| crystal | symmetry | case | theory | remark | defect formation enthalpy ΔH_f [eV] |
|---|---|---|---|---|---|
| Al4HfZr2C6 | #166 | neutral point defect Zr_i, 52-atom cell, from the pure elements | r2SCAN | - | 1.5 |
| cubic Laves phase HoPt2 | - | neutral point defect Vac_Pt, 24-atom cell, Ho-rich | SevenNet-l3i5 (machine-learned potential) | - | 0.2 |
| VFeRh14 | P4/mmm | neutral Rh vacancy (site 1 of 5), 32-atom cell, from the pure elements | PBEsol | - | 2.1 |
| BaZrGeO5 | #15 | neutral point defect Vac_Ba, 32-atom cell, from the pure elements | SevenNet-l3i5 (machine-learned potential) | - | 8.9 |
| Zr3GaC2 | #194 | neutral point defect Zr_Ga, 36-atom cell, from the pure elements | HSE06 | doubtful: it includes the strain energy of another functional's geometry | 2.1 |
| Y4GaTeSe2 | #10 | neutral point defect Ga_Se (site 2 of 2), 32-atom cell, from the pure elements | PBEsol | - | 2.5 |
| PdZn2F6 | P-31m | neutral H interstitial, 27-atom cell, from the pure elements | PBEsol | doubtful: a missing or small moment may come from starting with too little spin, or none | -0.5 |
| Ni6AgS8 | #148 | neutral point defect Vac_S (next to 1 Ag and 3 Ni), 30-atom cell, from the pure elements | MACE-MPA-0 (machine-learned potential) | - | 0.9 |